Simulation summary

SnSiO3 [P2/c] by hybrid DFT (HSE06) -> computed least direct gap 3.39 eV
CdZn4Te4Se [Imm2] by hybrid DFT (HSE06) -> computed least direct gap 1.89 eV, density 5.52 g/cm³, energy above competing phases 14 meV/atom
triclinic VIrSb4C6O6F26 [P1] by hybrid DFT (HSE06) -> computed least direct gap 3.37 eV
tetragonal Al2Zn5S8 [I-4m2] by DFT (r2SCAN) -> computed least direct gap 2.95 eV
trigonal ordered Mg0.2Zn0.8Se [P3m1] by hybrid DFT (HSE06) -> computed least direct gap 2.57 eV, computed band gap with spin-orbit coupling 2.43 eV
orthorhombic Ag2BaTe2 [Pnma] by hybrid DFT (HSE06) -> computed least direct gap 1.48 eV, computed band gap with spin-orbit coupling 1.31 eV
triclinic K2N2O5 [P1] by hybrid DFT (HSE06) -> computed least direct gap 4.33 eV
monoclinic Nb2TiZnO8 [P2] by hybrid DFT (HSE06) -> computed least direct gap 4.27 eV, density 5.37 g/cm³, energy above competing phases 29 meV/atom
TlSrO2 [Cmmm] by hybrid DFT (HSE06) -> computed least direct gap 1.67 eV, computed band gap with spin-orbit coupling 0.67 eV
β-digallium triselenide [Cc] by hybrid DFT (HSE06) -> computed least direct gap 2.14 eV; vs measured: band gap = 1.98 eV (β, 300 K, electrical)
triclinic Ti2ZrCaO7 [P-1] by hybrid DFT (HSE06) -> computed least direct gap 4.69 eV
tetragonal ZnLi2GeTe4 [I-4] by HSE06+D3 -> computed least direct gap 2.17 eV, computed band gap with spin-orbit coupling 1.42 eV, density 4.94 g/cm³, energy above competing phases 24 meV/atom